Simulation summary

PET-OMat-S (machine-learned potential) run on Al₃In₅P₄Sb₄ (R3m) finished: lowest zone-center optical phonon frequency (negative if imaginary) = 21.73 cm⁻¹
PET-MAD-S 1.6 (machine-learned potential) run on Ag₂Sc₃Mg (P4/mmm) finished: lowest zone-center optical phonon frequency (negative if imaginary) = 73.47 cm⁻¹
r2SCAN run on AlIn₂AsSb₂ (I4̄m2), (001) in-plane biaxial strain of +4.5% finished: lowest zone-center optical phonon frequency (negative if imaginary) = 51.69 cm⁻¹, mean κ_lat (T = 300 K) = 13.43 W m⁻¹ K⁻¹, phonon thermal conductivity perpendicular to the c-axis at room temperature = 15.47 W m⁻¹ K⁻¹, Tr(κL)/3 at room temperature with zero isotopic mass variance = 13.50 W m⁻¹ K⁻¹
PET-MAD-S 1.6+D3(BJ) (machine-learned potential) run on Sn₂PtPdS₈ (P1̄), (100) in-plane biaxial strain of +1.2% finished: lowest zone-center optical phonon frequency (negative if imaginary) = 80.61 cm⁻¹
PBEsol run on rhombohedral Al₄C₃, under uniaxial strain of -2.4% in the [112̄0] direction finished: lowest zone-center optical phonon frequency (negative if imaginary) = 164.2 cm⁻¹, mean κ_lat (T = 300 K) = 26.91 W m⁻¹ K⁻¹, phonon thermal conductivity perpendicular to the c-axis at room temperature = 28.37 W m⁻¹ K⁻¹, lattice thermal conductivity parallel to c (300 K) = 23.99 W m⁻¹ K⁻¹, Tr(κL)/3 at room temperature with zero isotopic mass variance = 26.96 W m⁻¹ K⁻¹
r2SCAN run on Pt₃Ir₆ZrHf₂ (C2/m) finished: lowest zone-center optical phonon frequency (negative if imaginary) = 88.91 cm⁻¹
PBEsol+D3(BJ) run on wurtzite BeO (P63mc), +4.5% shear strain between [1-100] and [11-20] finished: lowest zone-center optical phonon frequency (negative if imaginary) = 318.0 cm⁻¹, average ε∞ = 3.129, mean long-wavelength refractive index = 1.769 [experiment: unstrained BeO (P63mc): refractive index = 1.716 (powder, fired at 1300 C); unstrained BeO (wurtzite, P63mc): electronic permittivity = 2.95]
r2SCAN run on SiS2 (P3221) finished: lowest zone-center optical phonon frequency (negative if imaginary) = 64.28 cm⁻¹, average ε∞ = 5.390, mean long-wavelength refractive index = 2.322, extraordinary minus ordinary refractive index = 0.117
HSEsol run on L12 Ir₃Sc finished: lowest zone-center optical phonon frequency (negative if imaginary) = 129.9 cm⁻¹
r²SCAN+D3(BJ) run on Hf₃Se₂ (I4/mmm), under uniaxial strain of +1.5% in the [110] direction finished: lowest zone-center optical phonon frequency (negative if imaginary) = 71.54 cm⁻¹
r2SCAN run on TiNb2 (Cmmm) finished: lowest zone-center optical phonon frequency (negative if imaginary) = 93.77 cm⁻¹
PBEsol run on ZrLi₂KCsSe₄ (P2), under uniaxial strain of -3% in the [100] direction finished: lowest zone-center optical phonon frequency (negative if imaginary) = 32.11 cm⁻¹, average ε∞ = 4.290, mean long-wavelength refractive index = 2.071